Simulation summary

| crystal | space group | case | functional | remark | result |
|---|---|---|---|---|---|
| ScHfCuZn | P4mm | - | LDA (VWN) | - | electronic density of states near the Fermi level (within about 0.2 eV) 1.130 states/eV per atom |
| Ti6Ga2P | P-62m | - | DFT-HSE06 | - | electronic density of states near the Fermi level (within about 0.2 eV) 0.561 states/eV per atom |
| WZr3Si3Ge | Pm | - | DFT-r2SCAN | - | electronic density of states near the Fermi level (within about 0.2 eV) 0.496 states/eV per atom |
| WB4 (tungsten tetraboride) | P6_3/mmc | - | sX-LDA | - | electronic density of states near the Fermi level (within about 0.2 eV) 0.106 states/eV per atom |
| Lu2Pd2Si | Immm | - | r2SCAN+SOC | doubtful | electronic density of states near the Fermi level (within about 0.2 eV) 0.576 states/eV per atom |
| 1T-titanium disulfide | P-3m1 | +2% [11-20] uniaxial strain, lateral dimensions fixed | DFT (LDA) | - | electronic density of states near the Fermi level (within about 0.2 eV) 0.226 states/eV per atom; average band velocity magnitude at EF 3.551 10⁵ m/s; energy relative to the unstrained structure 3.140 meV atom⁻¹; uniaxial tensile stress (negative in compression) 2.979 GPa |
| TaS2 (tantalum disulfide) | R-3m | -2.4% (0001) biaxial strain, out-of-plane dimension fixed | r2SCAN+D3(BJ) | - | electronic density of states near the Fermi level (within about 0.2 eV) 0.436 states/eV per atom; average band velocity magnitude at EF 5.854 10⁵ m/s; energy relative to the unstrained structure 15.72 meV atom⁻¹; mean in-plane normal stress in the tension-positive convention -5.632 GPa |
| TiPdAl | P6_3/mmc | +2% (0001) biaxial strain, out-of-plane dimension fixed | OFR2 | - | electronic density of states near the Fermi level (within about 0.2 eV) 0.734 states/eV per atom; energy relative to the unstrained structure 13.00 meV atom⁻¹; mean in-plane normal stress in the tension-positive convention 6.914 GPa |
| Sc2GaP | Cmcm | +0.5% biaxial strain parallel to (001) | DFT-r2SCAN | - | electronic density of states near the Fermi level (within about 0.2 eV) 0.479 states/eV per atom; energy relative to the unstrained structure 0.434 meV atom⁻¹; mean in-plane normal stress in the tension-positive convention 0.740 GPa |
| Zr4PtCu | Cmmm | - | DFT-PBEsol | - | electronic density of states near the Fermi level (within about 0.2 eV) 0.734 states/eV per atom; Hill-averaged shear modulus GH 44.95 GPa; Hill-averaged Young's modulus 121.4 GPa; intraband plasma frequency ωp (isotropic average) 3.758 eV; ⟨ρλ⟩ (orientational average) 14.29 10⁻¹⁶ Ω m²; νH 0.350 |
| Zr2Ta2Cu | I4/mmm | - | TM | - | electronic density of states near the Fermi level (within about 0.2 eV) 1.156 states/eV per atom |
| Y2Ni2Ga | Immm | -1.5% biaxial strain parallel to (001) | r2SCAN+rVV10 | - | electronic density of states near the Fermi level (within about 0.2 eV) 0.642 states/eV per atom; energy relative to the unstrained structure 3.858 meV atom⁻¹; mean in-plane normal stress in the tension-positive convention -2.318 GPa |